When the (100) surface of Rb2K2OBr2 [I4/mmm] (10.3 Å film) is calculated with HISS, the electron affinity is 1.2 eV. When the (11-20) facet of AlAg$_{3}$ [P-6m2] (film 8.7 angstroms in thickness) is calculated with AM05 (remark: doubtful: it includes the strain energy of another functional's geometry), the surface energy is 1.3 J/m². When CuRu$_{6}$Ta$_{5}$ [Immm] is calculated with r2SCAN+D3(BJ)+SOC, the density of states within about 0.4 eV of the Fermi level is 0.697 states/eV per atom. When GaIn$_{3}$Ba$_{2}$O$_{8}$ [R-3m] is calculated with LDA (remark: doubtful: it includes the strain energy of another functional's geometry), the energy of formation is -2.2 eV per atom. We ran PBEsol on lithium-site gold in trigonal lithium niobate (1 out of 8) and found that its substitution energy is 5.5 eV. When Rb$_{2}$TeO$_{2}$F$_{4}$ [C2/m] is calculated with SevenNet-l3i5 (machine-learned potential), the energy of formation is -2.1 eV per atom. We ran MACE-MPA-0 (machine-learned potential) on GaPt$_{2}$Sc$_{2}$ [Immm] (remark: without LO-TO splitting) and found that its top optical phonon is 237 cm⁻¹. As measured, MgGeP2 (sphalerite, F-43m) has a band gap of 2.0 eV. When MgGeP2 [I-42d] is calculated with B3PW91, the calculated widest gap near the Fermi level is 2.548 eV and the calculated gap between filled and empty levels is 2.548 eV. We ran HSE06 on a neutral potassium monovacancy (site 1 of 3) in BiK$_{3}$O$_{4}$ [P-1] (32 atoms per supercell) and found that its mean outward shift of the defect site's first shell of neighbours is 0.159 Å and its largest shift of a host atom is 0.434 Å. We ran PBEsol on CoAlF6 [R-3] and found that its density of states within about 0.2 eV of the Fermi level is 0.775 states/eV per atom, its spin polarisation near the Fermi level is -100 %, its shear modulus (Hill average) is 45.45 GPa, its Young's modulus (Hill average) is 93.41 GPa, its elastic constant C11 is 81.67 GPa and its elastic constant C12 is -26.90 GPa. We ran HSE06 on the (10-10) surface of WNi2 [P6/mmm] (3.5 Å film) and found that its calculated band gap is 0.0 eV. We ran SevenNet-0 (machine-learned potential) on a neutral oxygen monovacancy (4-fold site) in Nb$_{2}$Ta$_{2}$SrO$_{6}$ [P4/mmm] (33-site supercell, all Δμ = 0 relative to the elemental phases) and found that its defect formation energy is 5.7 eV. We ran PBEsol on neutral antisite arsenic on the aluminum sublattice (next to 2 As and 2 Sb) in Al$_{4}$InAs$_{3}$Sb$_{2}$ [Cm] (30-site supercell, all Δμ = 0 relative to the elemental phases) and found that its defect formation energy is 1.6 eV. When germanium-site arsenic (site 1 of 3) in HfPt$_{3}$La$_{2}$Ge$_{4}$ [C222] (1 out of 12) is calculated with PET-OMat-S (machine-learned potential), the substitution energy is 0.1 eV. We ran rVV10 on In$_{2}$S$_{2}$Se [R-3m] and found that its volume is 24 Å³ per atom. When Ga substituting for Pd (site 1 of 4) in Pd20Te7 [R-3] (1 in 20) is calculated with HSE06, the density of states within about 0.4 eV of the Fermi level is 0.316 states/eV per atom. We ran HISS on the (110) facet of CrMo$_{3}$ [P4/mmm] (film 6.5 angstroms in thickness) (remark: doubtful) and found that its density of states within about 0.2 eV of the Fermi level is 0.604 states/eV per atom. We ran HISS on the (0001) facet of LuYO$_{3}$ [R-3] (film 5.0 angstroms in thickness) and found that its electron affinity is 0.9 eV. Experimentally, SrSnO3 (Pnma) has an optical gap of 3.88 eV (298 K, direct allowed transition, undoped, UV-visible absorption). We ran HSE06 on W substituting for Sn in SrSnO3 [Imma] (1 in 6) and found that its calculated widest gap near the Fermi level is 3.188 eV, its calculated gap between filled and empty levels is 0.543 eV, its net spin moment of the cell is 2 μB and its largest spin moment on one atom is 1.518 μB. We ran PBEsol on the (110) facet of InZnY$_{2}$ [P4/mmm] (film 7.6 angstroms in thickness) and found that its density of states within about 0.2 eV of the Fermi level is 0.879 states/eV per atom. We ran HSE06 on a neutral calcium monovacancy in Ir$_{3}$VCa$_{2}$ [P6$_{3}$/mmc] (36 atoms per supercell) and found that its density of states within about 0.4 eV of the Fermi level is 0.543 states/eV per atom. When selenium-site phosphorus (site 2 of 3) in Ba$_{2}$GeSe$_{4}$ [P2$_{1}$/m] (1 out of 16) is calculated with HSE06, the calculated widest gap near the Fermi level is 1.552 eV, the calculated gap between filled and empty levels is 1.552 eV, the net spin moment of the cell is 1 μB and the largest spin moment on one atom is 0.336 μB. When the (100) surface of LaAgCuGe2 [I-4m2] (6.4 Å film) is calculated with r²SCAN (remark: doubtful), the density of states within about 0.2 eV of the Fermi level is 0.447 states/eV per atom. When the (010) facet of C54 titanium digermanide [Fddd] (film 8.5 angstroms in thickness) is calculated with LDA, the surface energy is 1.6 J/m². When the (001) facet of wolframite-type magnesium tungstate [P2/c] (film 7.4 angstroms in thickness) is calculated with PBEsol, the surface energy is 1.3 J/m². When B substituting for C (site 1 of 3) in Ag2CO3 [P-6] (1 in 6) is calculated with SevenNet-l3i5 (machine-learned potential), the substitution energy is -2.0 eV. We ran PBEsol+D3(BJ) on the (010) facet of GaZnAgSe$_{3}$ [Cm] (film 10.0 angstroms in thickness) and found that its ionization potential is 5.6 eV. When BiSr$_{4}$Cs$_{2}$SbO$_{10}$ [C2/m] is calculated with GW (G0W0 from r2SCAN), the calculated band gap is 3.5 eV. When In substituting for Mg (next to 8 Mg and 4 Sc) in Mg5Sc4 [I4/mmm] (20% In) is calculated with WC+SOC, the density of states within about 0.4 eV of the Fermi level is 0.942 states/eV per atom. Experimentally, undoped ZnTiO3 (R-3) has a band gap of 3.1 eV. We ran r²SCAN on a neutral zinc monovacancy in zinc metatitanate [P-1] (30 atoms per supercell) and found that its calculated widest gap near the Fermi level is 2.740 eV and its calculated gap between filled and empty levels is 0.542 eV. We ran LDA on the (110) facet of Pt$_{5}$Ru$_{3}$ [P4/mmm] (film 7.7 angstroms in thickness) (remark: doubtful) and found that its density of states within about 0.2 eV of the Fermi level is 1.430 states/eV per atom. When the (010) facet of CuLaO$_{3}$ [Ama2] (film 12.7 angstroms in thickness) is calculated with PBEsol, the electron affinity is 4.1 eV.